sodium lutetium fluoride (NaLuF4) (P-3), temperature: 300 by r²SCAN → lattice thermal conductivity in its best direction at 300 K by the Boltzmann equation in r2SCAN 2.26 W/(m K), mean lattice thermal conductivity with one isotope of each element at 300 K by the Boltzmann equation in r2SCAN 2.17 W/(m K), share of the heat-carrying phonons' scattering that is by four-phonon collisions at 300 K by the Boltzmann equation in r2SCAN 8.0 %, free path beyond which half of the heat is carried at 300 K by the Boltzmann equation in r2SCAN 18.5 nm, lattice thermal conductivity along a at 300 K by the Boltzmann equation in r2SCAN 2.13 W/(m K), lattice thermal conductivity along b at 300 K by the Boltzmann equation in r2SCAN 2.13 W/(m K)
ZnSb2 (P4_12_12), temperature: 300 by r²SCAN → lattice thermal conductivity in its best direction at 300 K by the Boltzmann equation in r2SCAN 7.09 W/(m K), mean lattice thermal conductivity with one isotope of each element at 300 K by the Boltzmann equation in r2SCAN 6.52 W/(m K), share of the heat-carrying phonons' scattering that is by four-phonon collisions at 300 K by the Boltzmann equation in r2SCAN 8.5 %, free path beyond which half of the heat is carried at 300 K by the Boltzmann equation in r2SCAN 186.6 nm, lattice thermal conductivity along a at 300 K by the Boltzmann equation in r2SCAN 7.09 W/(m K), lattice thermal conductivity along b at 300 K by the Boltzmann equation in r2SCAN 7.09 W/(m K)
PtGeS (Pca2_1), temperature: 300 by r²SCAN+rVV10 → lattice thermal conductivity in its best direction at 300 K by the Boltzmann equation in r2SCAN 29.06 W/(m K), mean lattice thermal conductivity with one isotope of each element at 300 K by the Boltzmann equation in r2SCAN 26.75 W/(m K), share of the heat-carrying phonons' scattering that is by four-phonon collisions at 300 K by the Boltzmann equation in r2SCAN 3.0 %, free path beyond which half of the heat is carried at 300 K by the Boltzmann equation in r2SCAN 154.3 nm, lattice thermal conductivity along a at 300 K by the Boltzmann equation in r2SCAN 26.08 W/(m K), lattice thermal conductivity along b at 300 K by the Boltzmann equation in r2SCAN 21.93 W/(m K)
LuCuTe2 (P3m1), temperature: 300 by r²SCAN → lattice thermal conductivity in its best direction at 300 K by the Boltzmann equation in r2SCAN 3.35 W/(m K), mean lattice thermal conductivity with one isotope of each element at 300 K by the Boltzmann equation in r2SCAN 3.18 W/(m K), share of the heat-carrying phonons' scattering that is by four-phonon collisions at 300 K by the Boltzmann equation in r2SCAN 11.6 %, free path beyond which half of the heat is carried at 300 K by the Boltzmann equation in r2SCAN 73.5 nm, lattice thermal conductivity along a at 300 K by the Boltzmann equation in r2SCAN 3.35 W/(m K), lattice thermal conductivity along b at 300 K by the Boltzmann equation in r2SCAN 3.35 W/(m K)